Crystal & Symmetry & Functional & Mean distance from the Pt site to its 4 nearest neighbours [Å] \\
\hline
Pt3GeO4 & Cm & rev-vdW-DF2 & 2.235 \\